Computed values

Calculations on Bi substituting for Si in 3C-silicon carbide (defect charge +1, concentration 1e20 cm⁻³, carrier-phonon scattering not included) with HSE06 (partly with r²SCAN force constants) + T-matrix and Boltzmann transport (remark: the same calculation in r2SCAN missed its lab check on dopants that give free carriers; the defect's scattering is probably a little low; from a small supercell, whose images affect the defect strongly) yield a mean defect-induced phonon scattering rate at 2 THz of 5.8 ns⁻¹, a mean defect-induced phonon scattering rate at 3 THz of 170 ns⁻¹, a mean defect-induced phonon scattering rate at 4 THz of 620 ns⁻¹, a mean defect-induced phonon scattering rate at 6 THz of 79 ns⁻¹, a mean defect-induced phonon scattering rate at 8 THz of 66 ns⁻¹ and a mean defect-induced phonon scattering rate at 12 THz of 69 ns⁻¹.